We ran DD-RSH-CAM with spin-orbit coupling on CdNaCl3 in R-3, rhombohedral and found that its calculated bandgap difference (lowest direct − fundamental, DD-RSH-CAM) is 0.09 eV.
We ran r2SCAN+U on OsMnO4 in P2/c, monoclinic and found that its net spin moment is 0.50 μB/atom.
We ran r2SCAN+rVV10 on Ruddlesden–Popper SnCs2I2Cl2 in I4/mmm, tetragonal and found that its E_f is -1.60 eV/atom.
We ran r2SCAN on ThSiS in I4/mmm, tetragonal and found that its volume is 21.9 Å3/atom.
When AlGaBi2O6 in Pm, monoclinic is calculated with r2SCAN+rVV10 (remark: with a line 90% as strong at 266 cm⁻¹), the wavenumber of the strongest IR band is 463 cm-1.
When AuMnF5 in P4/mmm, tetragonal is calculated with r2SCAN+U, the largest atom-resolved magnetic moment is 3.77 μB, the saturation magnetic polarisation J_s is 0.00 T, the Fermi-level spin polarization magnitude is 0.0 % and the min(E_non-FM) − E_FM is -81 meV per magnetic atom.
When TlP4Cl in P21/m, monoclinic is calculated with r2SCAN+rVV10, the modulus of elasticity in shear is 13.2 GPa and the Young's modulus is 33.5 GPa.
We ran HSE06 on PdTl2Se2 in Pbam, orthorhombic and found that its calculated band gap is 0.20 eV.
When GeH4 in P21/c, monoclinic is calculated with r2SCAN+D4, the volumetric mass density is 1.91 g/cm^3 and the E_compound − E_competing phases is 100 meV per atom.
We ran r2SCAN on Ir7Y2LaB2 in R-3m, rhombohedral and found that its net spin moment is 0.00 μB/atom.
We ran HSE06 on LuAuO in P4/nmm and found that its calculated band gap is 0.00 eV.
When AcI3 in P63/m, hexagonal is calculated with r2SCAN+rVV10, the calculated lowest direct bandgap is 3.26 eV.
When Mn3ZnO6 in R3, rhombohedral is calculated with r2SCAN+U, the net spin moment is 0.00 μB/atom.
We ran r2SCAN on ZrBaB2O6 in C2, monoclinic and found that its E_f is -3.10 eV/atom.
We ran r2SCAN on AlPt2Dy in P63/mmc, hexagonal (remark: 4f moments left out) and found that its net spin moment is 0.00 μB/atom.
We ran r2SCAN on ZnCu6Pd in P4/mmm, tetragonal and found that its net spin moment is 0.00 μB/atom.